Calculated properties

Task: estimate the r²SCAN result for rhombohedral AlB in R3m.
Answer: relative spread of the superconducting gap over the Fermi surface (r2SCAN, with any SOC correction) 69 %, clean-limit London penetration depth 29 nm, ξ_clean (r²SCAN, incl. spin-orbit coupling correction, if any) 596 nm, λ × mean-squared phonon energy from r2SCAN (SOC correction included, if any) 823 meV² and Allen-Dynes logarithmic average frequency ωln (r2SCAN, any SOC correction included) 28.3 meV

Q: What does r²SCAN give for hexagonal HoCd2 in P6/mmm?
A: The relative spread of the superconducting gap over the Fermi surface (r2SCAN, with any SOC correction) is 81 %, the London magnetic penetration depth of the defect-free crystal (r2SCAN plus any SOC correction) is 46 nm, the ξ_clean (r²SCAN, incl. spin-orbit coupling correction, if any) is 382 nm, the λ × mean-squared phonon energy from r2SCAN (SOC correction included, if any) is 46 meV² and the Allen-Dynes logarithmic average frequency ωln (r2SCAN, any SOC correction included) is 7.0 meV.

Task: estimate the r²SCAN result for tetragonal Sm2MgCu2 in P4/mbm.
Answer: relative spread of the superconducting gap over the Fermi surface (r2SCAN, with any SOC correction) 23 %, London magnetic penetration depth of the defect-free crystal (r2SCAN plus any SOC correction) 71 nm, ξ_clean (r²SCAN, incl. spin-orbit coupling correction, if any) 188 nm, λ × mean-squared phonon energy from r2SCAN (SOC correction included, if any) 89 meV² and Allen–Dynes logarithmic average frequency 9.5 meV

Task: estimate the r²SCAN result for Ti4Al2ON in P-3m1.
Answer: relative spread of the superconducting gap over the Fermi surface (r2SCAN, with any SOC correction) 104 %, London magnetic penetration depth of the defect-free crystal (r2SCAN plus any SOC correction) 78 nm, ξ_clean (r²SCAN, incl. spin-orbit coupling correction, if any) 193 nm, λ × mean-squared phonon energy from r2SCAN (SOC correction included, if any) 603 meV² and Allen-Dynes logarithmic average frequency ωln (r2SCAN, any SOC correction included) 30.4 meV

Q: What does r²SCAN give for Sc3GeN2 in P63/mmc?
A: The relative spread of the superconducting gap over the Fermi surface (r2SCAN, with any SOC correction) is 245 %, the London magnetic penetration depth of the defect-free crystal (r2SCAN plus any SOC correction) is 64 nm, the ξ_clean (r²SCAN, incl. spin-orbit coupling correction, if any) is 2846 nm, the λ × mean-squared phonon energy from r2SCAN (SOC correction included, if any) is 217 meV², the Allen-Dynes logarithmic average frequency ωln (r2SCAN, any SOC correction included) is 11.1 meV and the defect-free depairing current density jdp is 0.86 MA/cm².

Q: What does r²SCAN give for cubic CaIn7 in Fm-3m?
A: The relative spread of the superconducting gap over the Fermi surface (r2SCAN, with any SOC correction) is 26 %, the London magnetic penetration depth of the defect-free crystal (r2SCAN plus any SOC correction) is 38 nm, the ξ_clean (r²SCAN, incl. spin-orbit coupling correction, if any) is 124 nm, the λ × mean-squared phonon energy from r2SCAN (SOC correction included, if any) is 73 meV² and the Allen-Dynes logarithmic average frequency ωln (r2SCAN, any SOC correction included) is 5.9 meV.

Task: estimate the r²SCAN result for monoclinic Ga4Se3S2 in C2/m.
Answer: relative spread of the superconducting gap over the Fermi surface (r2SCAN, with any SOC correction) 37 %, London magnetic penetration depth of the defect-free crystal (r2SCAN plus any SOC correction) 63 nm, ξ_clean (r²SCAN, incl. spin-orbit coupling correction, if any) 367 nm, λ × mean-squared phonon energy from r2SCAN (SOC correction included, if any) 146 meV² and Allen-Dynes logarithmic average frequency ωln (r2SCAN, any SOC correction included) 11.4 meV